Computed values

HSE06 run on O_i near the SiO2/4H-SiC(11-20) interface, 1.4 Å into the 4H-SiC from interface 1, bonded to 2 Si at charge +2, bonded to 3 Si at charge -2 (remark: one site in one model; includes a wider rearrangement of the stack; its rebonding leaves an atom further out short of a bond; the defect moves or rebonds away from this site; this method missed its lab check) finished: E(+1/0) − EV in terms of the 4H-SiC valence band edge = 0.94 eV, E_CBM − ε(+1/0) in 4H-SiC = 2.19 eV, trap energy ET − EV for the +1/0 transition, with respect to the a-SiO2 valence band = 3.34 eV, depth of the (+1/0) defect level below the conduction band edge of amorphous SiO2 = 4.13 eV